hexagonal La₂O₃ (P3̄m1), substitutional silicon impurity at the lanthanum site neighboring a substitutional germanium impurity at the lanthanum site (Si_La–Ge_La), charge -1, spin 1/2, about C1 symmetry, nucleus: Si with 4 O at 1.62 to 1.68 Å and 1 La at 3.22 Å, part of the defect, 4.25 Å from the atom with the most spin by PBEsol on HSE06 geometries (remark: this charge is never the stable one) => net spin on the atom (in its Voronoi cell) 0.002 electrons
reaction 4/15 Ti5Si3(s) + TiF4(g) → 1/5 Ti5Si4(s) + 4/3 TiF3(s) by rev-vdW-DF2 (remark: this method missed its lab check, putting depositions too far uphill) => electronic reaction energy -1.54 eV, reaction free energy with each gas at 1 bar (200 °C) -0.58 eV, reaction free energy with each gas at 1 bar (300 °C) -0.39 eV, reaction free energy with each gas at 1 bar (400 °C) -0.20 eV
amorphous ternary oxide containing gallium and zinc in a mole ratio of 5 to 1, O atom (neighbours Ga at 1.87 Å (which has 5 O), Ga at 1.93 Å (5 O), Ga at 1.95 Å (5 O)), defect-free quenched configuration #3, spectral broadening 1 eV, measured ZnO peak used as the energy calibration standard by LAK with a full core hole on r²SCAN geometries (remark: such values missed their lab check; a learned potential made the glass) => onset of the O K-edge absorption (where the cross-section reaches 0.25 Mb) 532.57 eV, centroid of the O K-edge absorption (over 528 to 548 eV) 539.02 eV, peak energy of the O K-edge absorption (1st of 2 peaks) 534.2 eV, peak energy of the O K-edge absorption (2nd of 2 peaks) 539.5 eV
fourth transition state in the aqueous cleavage of the Si-O bond of SiF3-OHf(OH)3 (a cluster model of a silicate of Hf) by HF with H3O⁺, 3 further explicit waters, etchant at 1 mol/L, its parts already together, associative path; at this point: Si-O breaks and H transfer by B3LYP-D4/C-PCM => Si-O distance (bond to the leaving group) 2.695 Å, magnitude of the imaginary frequency 56 cm-1
first transition structure in the reaction where NH₃ cleaves the Si–N bond of Si(NH₂)₃–NH₂ (a molecular model of silicon nitride) in water, 3 further explicit waters, etchant at 1 mol/L, associative path; at this point: Si-N forms by B3LYP-D4/C-PCM => Si-N distance (bond to the leaving group) 1.753 Å, magnitude of the imaginary frequency 130 cm-1, Si-N distance (forming bond) 2.516 Å, angle between the forming bond and the bond to the leaving group 79 degrees
reaction Cu(dmap)2* → Cu(CH₃N(CH₃)CH₂CH(CH₂)O)(dmap)* + H* on Al-terminated θ-CuAl₂(001) precovered with 2.7 CH₃CH(CH₂)CH₃ per nm², dmap being 1-dimethylamino-2-propoxide, 1.83 nm² cell, dmap: 1-dimethylamino-2-propoxide by optB88-vdW//rev-vdW-DF2 (remark: the same calculation in rev-vdW-DF2 missed its lab check on clean surfaces' barriers; the surface itself rearranges; the layer rearranges into a higher form than its reference, and a lower one may exist; the search may have missed a lower arrangement of the layer) => activation barrier from the adsorbed reactant 1.84 eV
diamond cubic Si, substitutional tellurium atom neighboring a substitutional selenium atom (Te_Si–Se_Si), M_tot = 0 μ_B at q = +2, M_tot = 1 μ_B at q = +1 by DD-r²SCAN (remark: such values missed their lab check) => vertical emission energy if radiative (electron capture at charge +2) 0.42 eV, vertical photoionization energy (electron release from charge +1) 0.49 eV, vertical emission energy if radiative (hole capture at charge +1) 0.66 eV, vertical photoionization energy (hole release from charge +2) 0.73 eV
β-Si₃N₄(0001) with surface densities of 6.0 nm⁻² for NH₂ and 6.0 nm⁻² for NH, band of the antisymmetric N-H stretch of weakly hydrogen-bonded NH2 bonded to Si (3 modes per cell) at the reacting site before the step N-H* + RuCp2 → N-Ru(C5H5)* + CpH, computational cell 1.5 nm² in area by DFT (PBEsol) (remark: such values missed their lab check in r2SCAN+rVV10) => harmonic wavenumber (intensity-weighted mean) 3509 cm-1